Simulation summary

non-crystalline SiO2 with an areal fluorine density of 4.1 atoms nm⁻², MoCl5 adsorbed, A = 1.45 nm², P = 10 Pa / transition-state theory on r2SCAN+rVV10 (remark: not checked against measurements; one patch of a glass that a learned potential made; the slab has a lower form) / log10(equilibrium coverage) of the molecularly adsorbed species at 250 °C, as a fraction of sites and with reactions neglected -7.7
the reaction Si2H6* + I* → SiH3SiH2* + HI* on Si-terminated TiSi(210) (axes b < c < a) / harmonic transition-state theory on optB88-vdW//rev-vdW-DF2 (remark: the same calculation in rev-vdW-DF2 missed its lab check on barriers; the barrier may be far too high, as the path may not begin at the reactant's lowest pose; only an estimate, as no saddle converged) / log10 of the reverse rate coefficient in s⁻¹ per surface site at 300 °C, for unit coverages of the reacting species 4.9
gas-phase dissociation TaF5(SMe2)⁺ (in loosely held pieces) → TaF5⁺ + Me2S / ωB97M-V//ωB97X-D3(BJ) (remark: not checked against measurements) / energy change on dissociation at 0 K 5.13 eV
wurtzite Al0.67Sc0.33N with B on 2.08% of the cation sites, stress-free, one quasi-random Al31Sc16BN48 cell, lowest unconstrained path found for polarization reversal in 48 formula units / PBEsol (remark: not checked against measurements) / polarisation switching barrier 51.8 meV per formula unit
Ir(111), with a quarter layer of O in fcc hollows (2×2), C atom (in C3H9Si; bonded to 3 H and Si; one of 3 alike) of reacted SiMe3Cl (split into C3H9Si (on O) and Cl (on Ir)), coverage 0.98 per nm² / PBEsol ΔSCF on r2SCAN+rVV10 geometries (remark: not checked against measurements; other products may be lower) / BE(C 1s) + Φ(adsorbate-free surface) − BE(C 1s, C bonded to 3 H and Si in SiMe3Cl gas) -1.08 eV
gas-phase reaction TiCp2(OMe)2 → TiCp2(OMe) + OMe / a collision-limit estimate on ωB97M(2)//PBE0-D3(BJ) (remark: not checked against measurements) / log10 of the upper limit to the high-pressure-limit rate constant (s⁻¹) at 200 °C -12.6 / log10 of the upper limit to the high-pressure-limit rate constant (s⁻¹) at 300 °C -7.0 / log10 of the upper limit to the high-pressure-limit rate constant (s⁻¹) at 400 °C -3.1
anatase (TiO2)_8 containing 1 substitutional Si at Ti positions, film with 0% equibiaxial strain in the (101) plane, P-42m symmetry, axes labeled as in undistorted anatase / r2SCAN+rVV10 (remark: not checked against measurements) / a-axis length 3.731 Å / lattice parameter b 3.731 Å / c-axis length 9.452 Å / cell volume per formula unit 32.90 Å^3
monoclinic HfO2, missing Hf atom, spin magnetic moments of 1 and 0 μB in charge states -1 and -2, respectively, metastable in charge state -1 / DD-r2SCAN (remark: one charge is never the lowest (negative U); the host also self-traps holes; from an extrapolated curve; such barriers missed their lab check, and real ones can be far lower) / classical hole capture barrier at charge -2 from the configuration coordinate diagram 0.14 eV
HfZrO4 in Pc, No. 7, H in an interstitial position, polar orthorhombic phase, Hf and Zr in alternate (001) planes, charge 0, spin 1/2, about C1 symmetry, nucleus: Zr with 7 O at 2.05 to 2.25 Å, 3.53 Å from the atom with the most spin / PBEsol on HSE06 geometries (remark: this charge is never the stable one) / Voronoi spin population of the atom 0.027 electrons
Ga3≡N• dangling bond near the Al2O3/GaN(0001) interface, 1.1 Å into the GaN from interface 2, the N face, (000-1), of GaN against Al2O3, total charge +1, reaction: among the atoms of N-H + H on an anion, a step that breaks N-H and O-H and forms N-H, Al-O and O-H / HSE06 (remark: one path at one site in one model; a more direct path may be much lower; not checked against measurements) / activation energy for the reverse reaction, Ea,r 1.84 eV
Br in place of one Ru atom 4.3 Å below the Al-terminated RuAl(100) surface / r2SCAN+rVV10 on rescaled rev-vdW-DF2 geometries (remark: the same calculation in rev-vdW-DF2 missed its lab check on pure metals) / substitution energy ΔE_sub (Br source: HBr gas minus 0.5 H2, Ru sink: solid Ru) 3.91 eV
4H-SiC, Mg dopant on a C site, 4H host, 1×10²⁰ cm⁻³ of uncharged defects, Mg shifted off the k-type C site, akin to an interstitial next to a vacancy / HSE06 (partly with r2SCAN force constants) + T-matrix and Boltzmann transport (remark: the same calculation in r2SCAN missed its lab check; from a small supercell, whose images affect the defect strongly) / lattice thermal conductivity perpendicular to the c axis at 300 K 174 W/(m K) / phonon thermal conductivity parallel to the c-axis at T = 300 K 157 W/(m K)
diamond-cubic Ge in Fd-3m, vacancy of Ge next to a vacancy of Ge, at the measured lattice, charge -3, spin 1/2, about C1 symmetry, nucleus: Ge with 3 Ge at 2.50 to 2.52 Å, 5.36 Å from the atom with the most spin / r2SCAN on HSE06 geometries (remark: probably depends on the cell's size; sensitive to the k-mesh; the isotropic part lacks core polarization) / a_iso(⁷³Ge) -61.7 MHz / b(⁷³Ge) (hyperfine tensor with A∥ = a + 2b) -1.35 MHz
LaIr3 in R-3m, No. 166, DFT-r2SCAN optimised crystal structure / PBEsol / Fermi velocity averaged over the Fermi surface 2.68 ×10⁵ m/s
surface reaction MoO(OH)Cl2(ad) → MoOCl2(ad) + OH(ad) on Si-terminated MoSi2(10-11) (hexagonal phase) / rev-vdW-DF2 (remark: this method puts whole depositions too far uphill) / reaction energy for separately adsorbed reactants and products -0.89 eV
Ta solute at a symmetric Σ11 (113)/[1-10] tilt boundary in BCC Mo, occupying Mo lattice sites, 1.01 solutes per nm² / LAK + Landauer transport (remark: the same calculation in r2SCAN missed its lab check on pure metals' clean boundaries; may not be converged) / segregation-induced change in GB specific resistance -0.001 fΩ m² / AR 0.909 fΩ m² / mean electron reflection probability 51.6 % / Landauer G/A 0.5683 ×10¹⁵ S/m²
non-crystalline In–Ga–Zn oxide with [In]:[Ga]:[Zn] = 3:2:1, O atom (of those within 4 Å) whose 1s level changes most at an O vacancy holding one H (charge +1) / HSE06 ΔSCF on r2SCAN geometries (remark: not checked against measurements; a learned potential made the glass; without the cell's charged background, about 0.2 eV higher per unit of positive charge; some sites include a lasting rearrangement of the glass) / O 1s XPS binding-energy shift from the element's mean in the defect-free film (6-site average) 0.78 eV / ΔBE(O 1s) relative to the O mean in the defect-free film (min of 6 sites) -0.18 eV / O 1s BE shift vs. the defect-free film's O mean (highest of 6 sites) 1.63 eV
amorphous In-Ga-Zn oxide (In:Ga:Zn = 2:2:1), In atom (bonded to 5 O at 2.08 to 2.15 Å), defect-free, quenched sample 8 / HSE06 on r2SCAN geometries (remark: such values missed their lab check, which had only other elements; a learned potential made the glass) / ¹¹⁵In NMR quadrupolar coupling parameter C_Q -117 MHz
aqueous conversion of [SiO(C2H5O2)(OH)2]⁻ (tetrahedral, singlet, ligand bound by 1 alcohol O, protonated at alcohol O) to [Si(C2H4O2)(OH)3]⁻ (trigonal bipyramidal, singlet, ligand bound by 2 alcohol O), balanced by liquid water; ligand, in any protonation state: ethylene glycol / ωB97M-V/SMD//B3LYP-D4 with no outer waters (remark: not checked against measurements) / ΔG⦵ at 25 °C -1.7 kJ/mol
Co at the coincidence boundary between Mo (001) and TiN (001), one solute per 0.79 nm² of interface, lattice-matched at 8:9 surface cells with a 45° twist, mismatch strain of -0.7% and -0.7% taken up by TiN / r2SCAN (remark: this method missed its lab check; an idealized interface, with no sites tried inside the TiN) / Rice-Wang strengthening energy per solute atom (positive = strengthening, negative = embrittling), solute remaining on the Mo surface 1.11 eV / work of separation with solute minus that without, per area (solute on the Mo side of the fracture) 0.22 J/m²
ZrSiO4 in I4_1/amd, No. 141, missing Si atom, charge -1, spin 1/2, about C1 symmetry, nucleus: Zr with 8 O at 1.98 to 2.39 Å, 3.21 Å from the atom with the most spin / HSE06 (remark: the state is in doubt; the isotropic part is numerically unsure by about 3 MHz; the isotropic part lacks core polarization) / ⁹¹Zr principal hyperfine coupling constant of smallest magnitude 3.26 MHz / intermediate-magnitude principal value of the ⁹¹Zr hyperfine tensor 3.43 MHz / ⁹¹Zr hyperfine interaction tensor eigenvalue of greatest magnitude 3.73 MHz
elementary step AlH2I* → AlHI* + H* at the Al/Ni-terminated (110) surface of NiAl / harmonic transition-state theory on optB88-vdW//rev-vdW-DF2 (remark: the same calculation in rev-vdW-DF2 missed its lab check on barriers) / decadic logarithm of the forward rate coefficient in s⁻¹ at 200 °C 13.0 / decadic logarithm of the forward rate coefficient in s⁻¹ at 300 °C 13.1 / decadic logarithm of the forward rate coefficient in s⁻¹ at 400 °C 13.1 / log10 of the reverse rate coefficient in s⁻¹ per surface site at 300 °C, for unit coverages of the reacting species 11.2 / base-10 logarithm of the reactive sticking coefficient at 300 °C 0.0
the gas-phase reaction [ZnMeBr]2 → 2 ZnMeBr / CCSD(T)//PBE0-D3(BJ) (remark: not checked against measurements) / ΔH_298K of dissociation 60.9 kJ/mol
amorphous Al2O3 with 7.2 OH/nm², reaction C5H7O2* + H* → Hacac at a full inhibitor layer of acetylacetone (enol) (bound by Hacac + OH* → C5H7O2* + H2O; 3.6 per nm²), cell footprint 1.11 nm² / transition-state theory on r2SCAN+rVV10 (remark: this method missed its lab check on layers' densities and losses; one patch of a glass that a learned potential made; the slab has a lower form) / forward activation energy from the Arrhenius equation at 250 °C 1.03 eV / log10 of the forward pre-exponential factor (in s⁻¹) at 250 °C 13.3 / common logarithm of the forward-reaction rate coefficient in s⁻¹ at 250 °C 3.4 / log10(k_−1/s⁻¹) for the reverse step at 250 °C 7.6